First-principles data

CdMgPI (space group P3m1) / PBE+D3(BJ) / length of lattice vector a 4.346 angstrom / cell parameter along the c axis 7.462 angstrom / calculated density 4.009 g/cm3 / mean nearest-neighbour (NN) spacing 2.560 angstrom / minimum first-shell distance around P 2.407 angstrom / maximum distance from P to its first-shell neighbors 2.511 angstrom
SnZrPb₂O₆ (space group P4mm) / r2SCAN meta-GGA / length of lattice vector a 5.816 angstrom / cell parameter along the c axis 4.194 angstrom / calculated density 8.431 g/cm3 / mean nearest-neighbour (NN) spacing 2.141 angstrom / d_min(Pb–any atom) 2.590 angstrom
CdLi₂SiTe₄ (space group I4̄) / DFT (PBE) / length of lattice vector a 6.460 angstrom / cell parameter along the c axis 12.14 angstrom / calculated density 4.356 g/cm3 / mean nearest-neighbour (NN) spacing 2.646 angstrom / minimum first-shell distance around Te 2.544 angstrom / maximum distance from Te to its first-shell neighbors 2.854 angstrom
SnZnMgO₄ (space group Imma), +2% biaxial strain in the (001) plane / DFT (PBEsol) / length of lattice vector a 6.174 angstrom / cell parameter along the b axis 6.363 angstrom / cell parameter along the c axis 8.476 angstrom / calculated density 5.433 g/cm3 / mean nearest-neighbour (NN) spacing 2.036 angstrom / minimum first-shell distance around Zn 2.133 angstrom
scheelite WSrO₄ (space group I4₁/a) / r2SCAN meta-GGA / length of lattice vector a 5.445 angstrom / cell parameter along the c axis 11.94 angstrom / calculated density 6.295 g/cm3 / mean nearest-neighbour (NN) spacing 1.926 angstrom / minimum first-shell distance around W 1.796 angstrom / maximum distance from W to its first-shell neighbors 1.796 angstrom; vs expt.: a = 5.419, c = 11.955 Å (scheelite, 303 K, X-ray powder diffraction), density 6.372 g/cm³ (tetragonal, X-ray)
CdI2-type IrTe₂, +1% biaxial strain in the (0001) plane / PBE+D3(BJ) / length of lattice vector a 3.978 angstrom / cell parameter along the c axis 5.237 angstrom / calculated density 10.35 g/cm3 / mean nearest-neighbour (NN) spacing 2.665 angstrom / minimum first-shell distance around Te 2.665 angstrom / maximum distance from Te to its first-shell neighbors 2.665 angstrom; vs expt.: unstrained IrTe2 (CdI2 type, P-3m1): a = 3.93 Å; unstrained IrTe2 (P-3m1): density 10.3 g/cm³ (X-ray density)
CdMg₄O₅ (space group Immm) / DFT (PBEsol) / length of lattice vector a 3.040 angstrom / cell parameter along the b axis 4.359 angstrom / cell parameter along the c axis 15.39 angstrom / calculated density 4.717 g/cm3 / mean nearest-neighbour (NN) spacing 2.102 angstrom / minimum first-shell distance around Mg 2.059 angstrom
Zr₂HfBa₃O₉ (space group Cmmm), -1.5% biaxial strain in the (001) plane / DFT (PBEsol) / length of lattice vector a 5.821 angstrom / cell parameter along the b axis 17.46 angstrom / cell parameter along the c axis 4.212 angstrom / calculated density 7.112 g/cm3 / mean nearest-neighbour (NN) spacing 2.234 angstrom / minimum first-shell distance around O 2.045 angstrom